Crystal; Case; Functional; Remark; C_Q (e²qQ/h) of ²H [MHz]; Asymmetry parameter η of the electric field gradient tensor
amorphous InGaZnO4 of low density (5.53 g/cm³); "H atom (neighbours Ga at 1.74 Å (which has 4 O), Zn at 1.83 Å (3 O), Zn at 2.14 Å (4 O); nearest O at 2.58 and 2.63 Å) at interstitial H (charge -1; as H on metal; nearest metals Ga at 1.7 Å, Zn at 1.8 Å, Zn at 2.1 Å, Zn at 3.3 Å and Ga at 3.7 Å)"; DFT-r2SCAN; "such values missed their lab check, which had only other elements; a learned potential made the glass; usually not the lowest form at this charge; includes a lasting rearrangement of the glass"; 0.049; 0.39